## low-density amorphous InGaZnO₄ (4.75 g/cm³), Zn atom (bonded to 4 O; 2.96 Å from the defect) at an O vacancy holding one H (charge -1; as H on metal; the missing O was bonded to 2 In and 1 Ga; nearest metals Ga at 1.7 Å, In at 2.6 Å, Ga at 3.2 Å, Zn at 3.3 Å and In at 3.5 Å)
r²SCAN results
remark: not checked against measurements; a learned potential made the glass; it may ionize in a larger cell; metals trap two of the electrons, and in HSE06 such forms are almost never as stable as charge +1; without the cell's charged background, about 0.2 eV higher per unit of positive charge; with the core hole its sign may differ
initial-state Zn 1s binding-energy shift (relative to its element's mean in the defect-free film): -0.50 eV
initial-state Zn 1s binding-energy shift (relative to the same atom without the defect): 0.06 eV